defect chalcopyrite zinc gallium telluride, neutral Te antisite on the Zn site, 35 atoms per supercell, pure elements as reference
functional: PET-OMat-S (machine-learned potential)
E_form: 2.27 eV